Q: What does r²SCAN+rVV10 give for CGaMo2 MAX phase in P63/mmc ((0001)-plane biaxial strain: +1.2%)?
A: The density of states within about 0.2 eV of the Fermi level is 0.541 states/eV per atom.

Q: What does PET-OMat-S (machine-learned potential) give for AlH2ScTe2 in Pmm2 (12 GPa) (remark: doubtful: it relaxed to a cell whose proportions differ from the given one's by over 8%)?
A: The volume is 14.5 Å³/atom.

Task: estimate the PBEsol result for HgNa4P2 in R-3m.
Answer: formation energy -0.35 eV/atom

Q: What does PBE give for Ag2Li in Fd-3m ((001)-plane biaxial strain: -2%)?
A: The density is 6.323 g/cm³, the mean distance to the nearest neighbour is 2.865 Å, the shortest distance from Li to its first shell of neighbours is 3.185 Å, the longest distance from Li to its first shell of neighbours is 3.363 Å and the strain normal to the (001) plane is 2.400 %.

Task: estimate the PBE result for O6PbSrTi2 in Pmm2 ((010) biaxial strain, ε_∥ = -2.25%, ε_⊥ = 0) (remark: doubtful).
Answer: hole mass (harmonic mean over directions) 0.774 m_e

Task: estimate the PBEsol result for HfO8Ti2W in Cmm2.
Answer: formation energy -2.87 eV/atom

Task: estimate the PBE+D3(BJ) result for ordered Sb2S0.5Se0.5Te2 in C2/m (4 GPa).
Answer: volume 27.0 Å³/atom

Q: What does PBEsol give for O4TaV in Cmmm (10 GPa)?
A: The longest distance from Ta to its first shell of neighbours is 1.985 Å and the change in volume is -3.957 %.